First-principles data

r2SCAN+rVV10 predicts that the band of the Si-Si stretch of SiH2 bonded to two Si (mixed with the Si-Si stretch of SiH3 bonded to Si; motion of the slab's own bonds; one mode per cell) at the reacting site before the step Si2H5* → SiH* + SiH4(g) (at two bonded surface atoms (Si-Si2H5 and Si-H)) on H/Si(110) (H-capped everywhere but the reacting site) (lateral cell size 1.3 nm²) has an average length of the bonds undergoing the stretching vibration of 2.353 Å and a bond-projected interatomic force constant in Cartesian coordinates of 8.2 eV/Å².
DFT-HSE06 predicts that interstitial C in monoclinic HfO2 (space group P21/c) (charge -1, spin 1/2, about C1 symmetry, nucleus: O with 4 Hf at 2.12 to 2.32 Å, 2.64 Å from the atom with the most spin) (remark: this charge is never the stable one) has an isotropic hyperfine interaction with the oxygen-17 nucleus of -5.02 MHz, a ¹⁷O dipolar hyperfine coupling T (A∥ = a_iso + 2T) of -2.73 MHz, a N↑ − N↓ in the atom's Voronoi cell of 0.018 electrons, a net s-electron spin within the atom's projector augmented-wave sphere of 0.001 electrons and a p contribution to the site's PAW-sphere spin magnetisation of 0.011 electrons.
ωB97M-V//ωB97X-D3(BJ) gives the gas-phase dissociative ionization e⁻ + Hhfac → CF3CCHC(O)CF3 + OH⁺ + 2 e⁻ (parent molecule: hexafluoroacetylacetone (enol)) a reaction threshold energy from thermochemistry at 0 K of 18.21 eV.
rev-vdW-DF2 predicts that the O-transfer step from adsorbed NCCHO to the Cu(111) surface, NCCHO* → CHCN* + O* (remark: this method missed its lab check) has a forward activation barrier from the adsorbed reactant of 1.22 eV and a transition-state energy referenced to the vapour-phase reactant of 0.49 eV.
transition-state theory on r2SCAN+rVV10 predicts that the reaction HfCl4 → HfCl3* + Cl* at a full inhibitor layer of acetylacetone (enol) (bound by Hacac + OH* → C5H7O2* + H2O; 2.5 per nm²) on model Ru native oxide: disordered RuO2 overlayer on Ru(0001), 3.8 OH per nm² (in-plane cell area 1.57 nm², pressure of the gas 10 Pa) (remark: not checked against measurements; one patch of a glass that a learned potential made; the product can fall back, so it assumes a further step that takes 1 s; with estimated vibrations) has a log10 of the site-normalized net reaction rate in s⁻¹ at 150 °C, with competing channels neglected of -1.8, a log10 of the site-normalized net reaction rate in s⁻¹ at 250 °C, with competing channels neglected of -1.4 and a log10 of the site-normalized net reaction rate in s⁻¹ at 350 °C, with competing channels neglected of -1.4.
HSE06-D3(BJ)//r2SCAN+rVV10 predicts that the reaction Ga* + 3 F* + 2 Si(CH3)3(OCH3)(g) → Ga vacancy + GaF(OCH3)2(g) + 2 SiF(CH3)3(g) at a top Ga atom (originally bonded to 3 F and 2 O) on fluorinated β-Ga2O3(010), with 11.6 F per nm² (1.37 nm² cell) (remark: r2SCAN+rVV10 missed its lab check on which materials etch; the surface is metastable, as it has a lower form) has a total reaction energy per atom removed of 3.79 eV.
r2SCAN on r2SCAN+rVV10 geometries gives Si in place of Zr at the 180° domain wall on (100) in polar orthorhombic (Pca21) ZrO2 (with the tetragonal pattern reversed and the polar layers in register, charge 0, defect at (0, 0, 0) of the non-polar parent's cell, one defect per 51 Å² of wall) (remark: not checked against measurements; the defect partly reverses its neighbours; the two domains differ here, though by symmetry they shouldn't) an absolute value of the defect energy difference between the two domains of 0.031 eV.
RPBE gives Cu self-diffusion along the coincidence interface of Cu(111) with Ti(0001) (commensurate 4:3 supercell, rotated 30°, with Ti strained -0.6%/-0.6%) (remark: the same calculation in r2SCAN missed its lab check; an idealized interface; may depend on the cell's width) an activation energy for Cu self-interstitial migration along [-101] of 0.48 eV and an activation energy for Cu self-interstitial migration along [1-21] of 0.48 eV.
scalar-relativistic Hartree-Fock gives the W–Hg pair (neutral atoms, isolated) (lowest-energy electronic solution found, head-on encounter, energy as ECM) (remark: not checked against measurements; lacks spin-orbit coupling, which matters here) a minimum interatomic separation R_min in a collision at 1 eV of 2.485 Å, a minimum interatomic separation R_min in a collision at 3 eV of 2.216 Å, a minimum interatomic separation R_min in a collision at 10 eV of 1.900 Å, a minimum interatomic separation R_min in a collision at 30 eV of 1.596 Å and a minimum interatomic separation R_min in a collision at 100 eV of 1.276 Å.
r2SCAN+rVV10//rev-vdW-DF2 predicts that the H-transfer step from adsorbed CH3CHOH to the Ir(111) surface, CH3CHOH* → CH2CHOH* + H* (remark: not checked against measurements) has a ΔE_rxn (species adsorbed separately) of -0.28 eV.
DFT-PBEsol gives a 2-atom Rh cluster on bare θ-TaN(0001), ending in Ta (lowest form found, unreacted with the surface) (remark: the same calculation in r2SCAN+rVV10 missed its lab check) an energy per atom to break the cluster up completely into isolated adatoms on the surface of -0.05 eV, a ΔE for detaching one adatom to infinite separation on the surface of -0.11 eV, an E_form per atom (vs. bulk metal) of -0.81 eV and an average binding energy per atom of the supported cluster, free-atom reference (positive = bound) of 7.48 eV.
DFT-HSE06 gives oxygen vacancy in 1:1:4 amorphous In-Ga-Zn oxide (In:Ga:Zn cation ratio) (model 1 (156 atoms/cell)) (remark: a learned potential made the glass; not checked against measurements) an activation energy for long-range migration out of the deepest trap site, charge +2 of 1.67 eV.